With HSE with 25% exact exchange (33% in cubic BN), we obtain for silicon-doped BAs with a dopant concentration of 10^19 cm⁻³, annealed at 1000 °C after growth at 1600 °C, an anion share of 1 and a hydrogen partial pressure of 10^−1 bar a log10 of the holes per cm³ of 18.99, an acceptor level of 0.0466 eV, a log10 of the compensating charge per cm³ of 16.81, a log10 of the solubility per cm³ of 19.85 and a supersaturation of -0.503 eV.

With VASP (PBEsol with hybrid band edges), we obtain for 4H-SiC, doped with 10^17.9 cm⁻³ Al, grown at 1400 °C with anion share 1 and 10^−2.5 bar of hydrogen, annealed at 1400 °C (remark: hydrogen from H2 or its compound with the anion, whichever gives it the lower chemical potential) a log10 of the holes per cm³ of 15.82, a log10 of the compensating charge per cm³ of 12.87, a log10 of the solubility per cm³ of 19.02 and a supersaturation of -0.693 eV.

With VASP (PBEsol), we obtain for ZnTe:Li (N_Li = 10^19.1 cm⁻³, T_growth = 800 °C, anion share = 0.2) a log10 of the holes per cm³ of 18.98, an acceptor level of 0.0447 eV, a log10 of the compensating charge per cm³ of 18.07 and a supersaturation of -0.282 eV.

With VASP (PBEsol with hybrid band edges), we obtain for zinc-doped GaSb with a dopant concentration of 10^19.35 cm⁻³, annealed at 700 °C after growth at 700 °C, an anion share of 0.5 and a hydrogen partial pressure of 10^−1 bar a log10 of the holes per cm³ of 19.35, an acceptor level of 0.0107 eV, a log10 of the compensating charge per cm³ of 16.07 and a supersaturation of -0.485 eV.